Calculated properties

r²SCAN predicts that Sr6Pd5 in No. 71 has a mean Bader basin volume (Sr) of 21.0 Å³ and a mean Bader basin volume (Pd) of 36.3 Å³. r²SCAN predicts that ScZrRuRh in No. 216 has a mean Bader basin volume (Sc) of 10.0 Å³, a mean Bader basin volume (Zr) of 13.2 Å³, a mean Bader basin volume (Ru) of 22.4 Å³ and a mean Bader basin volume (Rh) of 22.1 Å³. r²SCAN predicts that Ba3RhO6 in No. 12 has a mean Bader basin volume (Ba) of 23.7 Å³, a mean Bader basin volume (Rh) of 9.6 Å³ and a mean Bader basin volume (O) of 14.4 Å³. r²SCAN gives Ni6PtSb in No. 225 a mean Bader basin volume (Ni) of 10.9 Å³, a mean Bader basin volume (Pt) of 17.0 Å³ and a mean Bader basin volume (Sb) of 16.0 Å³. r²SCAN gives NiAuZn in No. 11 a mean Bader basin volume (Ni) of 11.3 Å³, a mean Bader basin volume (Au) of 18.9 Å³ and a mean Bader basin volume (Zn) of 11.3 Å³. r²SCAN gives Au7ZnIn2Sb2 in No. 139 a mean Bader basin volume (Au) of 22.0 Å³, a mean Bader basin volume (Zn) of 11.8 Å³, a mean Bader basin volume (In) of 24.7 Å³ and a mean Bader basin volume (Sb) of 25.1 Å³. r²SCAN predicts that Ti4AsSe5 in No. 12 has a mean Bader basin volume (Ti) of 10.1 Å³, a mean Bader basin volume (As) of 23.9 Å³ and a mean Bader basin volume (Se) of 28.1 Å³. r²SCAN predicts that Fe6Ni5Zn in No. 65 has a mean Bader basin volume (Fe) of 10.9 Å³, a mean Bader basin volume (Ni) of 11.8 Å³ and a mean Bader basin volume (Zn) of 11.9 Å³. r²SCAN gives BaCuZnSn2 in No. 119 a mean Bader basin volume (Ba) of 27.3 Å³, a mean Bader basin volume (Cu) of 18.8 Å³, a mean Bader basin volume (Zn) of 18.7 Å³ and a mean Bader basin volume (Sn) of 29.5 Å³. r2SCAN+U+rVV10 gives MnCl4 (manganese tetrachloride) in No. 13 a mean Bader basin volume (Mn) of 8.4 Å³ and a mean Bader basin volume (Cl) of 26.5 Å³. r2SCAN+U gives Na2CaCoO4 in No. 82 a mean Bader basin volume (Na) of 8.2 Å³, a mean Bader basin volume (Ca) of 12.2 Å³, a mean Bader basin volume (Co) of 10.4 Å³ and a mean Bader basin volume (O) of 15.6 Å³. r²SCAN predicts that Sr3Ni2Zn9 in No. 71 has a mean Bader basin volume (Sr) of 19.4 Å³, a mean Bader basin volume (Ni) of 17.1 Å³ and a mean Bader basin volume (Zn) of 19.9 Å³. r²SCAN gives Sc6Fe5Al7 in No. 193 a mean Bader basin volume (Sc) of 12.0 Å³, a mean Bader basin volume (Fe) of 22.1 Å³ and a mean Bader basin volume (Al) of 16.4 Å³. r²SCAN gives Ti6Nb2Pd in No. 2 a mean Bader basin volume (Ti) of 13.8 Å³, a mean Bader basin volume (Nb) of 22.6 Å³ and a mean Bader basin volume (Pd) of 24.2 Å³. r²SCAN gives Sc5Ni2PtIn2 in No. 127 a mean Bader basin volume (Sc) of 11.8 Å³, a mean Bader basin volume (Ni) of 21.6 Å³, a mean Bader basin volume (Pt) of 31.2 Å³ and a mean Bader basin volume (In) of 29.5 Å³. r²SCAN predicts that Sc5Mg5Ag2 in No. 12 has a mean Bader basin volume (Sc) of 17.2 Å³, a mean Bader basin volume (Mg) of 18.7 Å³ and a mean Bader basin volume (Ag) of 45.0 Å³. r²SCAN gives CePaCo2P2 in No. 164 a mean Bader basin volume (Ce) of 19.1 Å³, a mean Bader basin volume (Pa) of 19.2 Å³, a mean Bader basin volume (Co) of 13.5 Å³ and a mean Bader basin volume (P) of 18.2 Å³. r²SCAN gives YZr9O20 in No. 1 a mean Bader basin volume (Y) of 11.6 Å³, a mean Bader basin volume (Zr) of 10.0 Å³ and a mean Bader basin volume (O) of 12.3 Å³. r2SCAN+rVV10 predicts that C28H34CuN4O6 in No. 2 has a mean Bader basin volume (N) of 12.2 Å³, a mean Bader basin volume (H) of 6.2 Å³, a mean Bader basin volume (Cu) of 11.4 Å³, a mean Bader basin volume (C) of 9.6 Å³ and a mean Bader basin volume (O) of 15.7 Å³. r²SCAN predicts that Bi3TcO7 in P21 has a mean Bader basin volume (Bi) of 17.8 Å³, a mean Bader basin volume (Tc) of 10.1 Å³ and a mean Bader basin volume (O) of 13.5 Å³. r²SCAN predicts that Ti5MoRh4 in No. 123 has a mean Bader basin volume (Ti) of 9.7 Å³, a mean Bader basin volume (Mo) of 20.0 Å³ and a mean Bader basin volume (Rh) of 20.2 Å³. r2SCAN+rVV10 predicts that AgGeTeSe in No. 99 has a mean Bader basin volume (Ag) of 20.1 Å³, a mean Bader basin volume (Ge) of 18.9 Å³, a mean Bader basin volume (Te) of 31.3 Å³ and a mean Bader basin volume (Se) of 26.5 Å³. r2SCAN+rVV10 predicts that C14H17ClN2 in No. 2 has a mean Bader basin volume (C) of 10.6 Å³, a mean Bader basin volume (H) of 5.7 Å³, a mean Bader basin volume (N) of 11.4 Å³ and a mean Bader basin volume (Cl) of 33.7 Å³. r²SCAN predicts that Ta3Cr8Al in No. 156 has a mean Bader basin volume (Ta) of 15.4 Å³, a mean Bader basin volume (Cr) of 13.1 Å³ and a mean Bader basin volume (Al) of 10.0 Å³. r2SCAN+U gives MgMnAsO6 in No. 163 a mean Bader basin volume (Mg) of 4.8 Å³, a mean Bader basin volume (Mn) of 6.5 Å³, a mean Bader basin volume (As) of 5.7 Å³ and a mean Bader basin volume (O) of 12.0 Å³. r2SCAN+rVV10 predicts that C6H18Cl2O6P2Pd in No. 9 has a mean Bader basin volume (Pd) of 21.0 Å³, a mean Bader basin volume (H) of 6.4 Å³, a mean Bader basin volume (C) of 9.4 Å³, a mean Bader basin volume (P) of 6.9 Å³, a mean Bader basin volume (O) of 14.2 Å³ and a mean Bader basin volume (Cl) of 30.9 Å³. r²SCAN gives Ti2NiIr2AgAl2 in No. 115 a mean Bader basin volume (Ti) of 9.2 Å³, a mean Bader basin volume (Ni) of 14.5 Å³, a mean Bader basin volume (Ir) of 26.1 Å³, a mean Bader basin volume (Ag) of 17.5 Å³ and a mean Bader basin volume (Al) of 6.3 Å³. r²SCAN predicts that ZrRhZn in No. 189 has a mean Bader basin volume (Zr) of 14.0 Å³, a mean Bader basin volume (Rh) of 21.2 Å³ and a mean Bader basin volume (Zn) of 14.9 Å³. r2SCAN+U gives Sr2NiF7 in P21/c a mean Bader basin volume (Sr) of 16.3 Å³, a mean Bader basin volume (Ni) of 7.0 Å³ and a mean Bader basin volume (F) of 13.6 Å³. r2SCAN+rVV10 predicts that KAg2SbS4 in I-42m has a mean Bader basin volume (K) of 20.3 Å³, a mean Bader basin volume (Ag) of 22.7 Å³, a mean Bader basin volume (Sb) of 18.2 Å³ and a mean Bader basin volume (S) of 28.2 Å³. r²SCAN gives La7Pd2Ag2 in No. 44 a mean Bader basin volume (La) of 29.3 Å³, a mean Bader basin volume (Pd) of 32.6 Å³ and a mean Bader basin volume (Ag) of 35.0 Å³. r2SCAN+rVV10 gives C6H6Li2O6 in No. 12 a mean Bader basin volume (Li) of 3.1 Å³, a mean Bader basin volume (H) of 3.6 Å³, a mean Bader basin volume (C) of 7.8 Å³ and a mean Bader basin volume (O) of 16.5 Å³.